With r2SCAN+rVV10 with HSE06 band edges, we obtain for LaOF (100) [P4/nmm] covered by Sc4C3 (110) [I-43d] a valence band offset ΔEv (positive if lower in the substrate) of 3.98 eV and a conduction band offset ΔEc (positive if lower in the substrate) of -1.44 eV.
Calculations on the NbSe2 (0001) [P6_3/mmc]/ZrO2 (110) [P2_1/c] interface with r2SCAN+rVV10 (remark: this method failed a lab check: work of separation) yield a work per unit area to separate the interface into two free surfaces of 0.450 J m⁻².
Calculations on the junction between β-AlIn0.5Ga0.5O3 and β-Al0.75Ga1.25O3, (001) orientation, at the in-plane lattice constant of β-Al0.5Ga1.5O3 with a dielectric-dependent hybrid with spin–orbit coupling yield a conduction band offset ΔEc (positive if lower in the first layer) of 0.533 eV, a calculated band gap of the first layer of 5.14 eV and a calculated band gap of the second layer of 5.87 eV.
Calculations on P-3m1 Ge2Sb2Te5(0001) on Fd-3m Si(111), fit 3 with r2SCAN+rVV10 yield a minimum distance across the interface d_min of 2.63 angstrom.
Calculations on the Fe3Al2Si4 (010) [Cmcm]/Sb2Se3 (100) [Pnma] interface with r2SCAN+rVV10 yield a minimum distance across the interface d_min of 2.38 angstrom and an interfacial dipole shift of -0.439 eV.
Calculations on BN (110) [F-43m] covered by Dy2O3 (110) [Ia-3] with r2SCAN+rVV10 with HSE06 band edges (remark: 4f levels left out) yield a valence band offset ΔEv (positive if lower in the substrate) of -1.11 eV and a conduction band offset ΔEc (positive if lower in the substrate) of -1.41 eV.
With r²SCAN, we obtain for HfRhZn [Cmcm] a magnetic moment per atom of 0.00 μB per atom.
With r2SCAN with HSE06 band edges, we obtain for Ni on Ga2AsSb(001) (remark: this method failed a lab check: a barrier's change between two contacts on one III–V crystal; this method failed a lab check: a barrier's change between two nitrides or other such compounds on Si or Ge) an n-type barrier height of 0.171 eV and a p-type barrier height of 0.241 eV.
Calculations on Im-3m W(110) on Fm-3m K2O(110), fit 2 with r2SCAN+rVV10 (remark: this method failed a lab check: work of separation) yield a work per unit area to separate the interface into two free surfaces of 1.53 J m⁻².
Calculations on the SrPd5 (0001) [P6/mmm]/Sr3V2O8 (0001) [R-3m] interface with r2SCAN+rVV10 (remark: this method failed a lab check: work of separation) yield a work per unit area to separate the interface into two free surfaces of 1.36 J m⁻².
With r2SCAN+rVV10 with HSE06 band edges, we obtain for the Ag (100) [Fm-3m]/MgMoN2 (10-12) [P6_3/mmc] interface, fit 2 (remark: this method failed a lab check: a barrier's change between two metals on one substrate) an n-type barrier height of 1.18 eV and a p-type barrier height of 0.0983 eV.
With r2SCAN+rVV10, we obtain for the LiCl (100) [Fm-3m]/AlN (10-10) [P6_3mc] interface a work per unit area to separate the interface into two free surfaces of 1.01 J m⁻², a minimum distance across the interface d_min of 1.93 angstrom and an interfacial dipole shift of -0.816 eV.